At the DFT (LDA) level, tetragonal HfSi5N8 (I-4) shows an E_form of -1.29 eV per atom.